DFT (PBEsol) gives trigonal TaNbN (P3m1) a lattice constant a of 3.100 Å, a lattice constant c of 4.802 Å, a density of 11.96 g/cm³ and a mean distance to the nearest neighbour of 2.152 Å. DFT (PBEsol) gives tetragonal Nb₄N₃ a lattice constant a of 4.352 Å, a lattice constant c of 8.570 Å, a density of 8.462 g/cm³, a mean distance to the nearest neighbour of 2.152 Å, a shortest distance from Nb to its first shell of neighbours of 2.143 Å and a longest distance from Nb to its first shell of neighbours of 2.176 Å. When it is measured, a = 4.382, c = 8.632 Å (tetragonal ordered). When NbN0.75 (alloy, γ, I4/mmm) is measured, the density is 8.32 g/cm³ (pycnometric). DFT (PBE) gives tetragonal V₂Al (P4₂/mnm) a lattice constant a of 9.393 Å, a lattice constant c of 4.755 Å, a density of 5.101 g/cm³, a mean distance to the nearest neighbour of 2.478 Å, a shortest distance from Al to its first shell of neighbours of 2.568 Å and a longest distance from Al to its first shell of neighbours of 2.848 Å. DFT (PBEsol) predicts that monoclinic MoV₃Se₈ (C2/m) has a lattice constant a of 10.84 Å, a lattice constant b of 6.575 Å, a lattice constant c of 6.229 Å, a density of 6.588 g/cm³, a mean distance to the nearest neighbour of 2.462 Å and a β of the conventional cell of 90.21 °.